First-principles data

bare Cu<sub>2</sub>O(111) surface, surface Cu atom (bonded to O, and to C of the adsorbate; 0.5 Å below the adsorbate-free surface's top heavy atom) beside intact adsorbed Mo(CO)6, coverage 0.81 per nm² by PBEsol ΔSCF on r²SCAN+rVV10 geometries (remark: its lab check passed, but had no case like this; another termination may be more stable; the surface is metastable, as it has a lower form; partly dissociated, with a bond stretched by over 18%; includes a rearrangement of the slab; a bond of the surface opens; less sure, as electrons probably drifted into a level that the hole pulls down; less sure for a transition metal in a compound) → Cu 2p3/2 core-level shift with respect to the substrate line 0.89 eV
(2×1)-reconstructed Si(100) surface with each dimer atom capped by one H, Cu atom (in C5H7CuO2; bonded to 2 O, and to 2 Si of the surface) of the adsorbed product of the step Si-H* + Cu(acac)2 → Si-Cu(acac)* + Hacac, coverage 0.85 per nm² by PBEsol ΔSCF on r²SCAN+rVV10 geometries (remark: not checked against measurements; the product may have lower forms; less sure for a transition metal in a compound) → core-level Cu 2p3/2 binding-energy shift (relative to Cu bonded to 2 O and 2 C in gaseous Cu(hfac)(vtms)) -2.29 eV